Computed values

Crystal & System & Theory & Remark & Area-normalised count of contacts from film aluminum to electrode platinum [per nm²] & Shortest Al(film)–Pt(electrode) distance [Å] & Mean contact distance d(Al_film–Pt_electrode) [Å] & Area-normalised count of contacts from film scandium to electrode platinum [per nm²] & Shortest Sc(film)–Pt(electrode) distance [Å] & Mean contact distance d(Sc_film–Pt_electrode) [Å] \\
\hline
short-circuited Pt(111)/wurtzite Al₀.₆₇Sc₀.₃₃N(0001)/Pt(111) capacitor & 8 cation planes thick, ordered alloy with zigzag chains of the rarer cation, fcc Pt strained to fit the film, abrupt single-domain model, at the interface that the polarization points toward & r²SCAN+rVV10 & not checked against measurements & 7.2 & 2.53 & 2.54 & 14.5 & 2.70 & 3.13 \\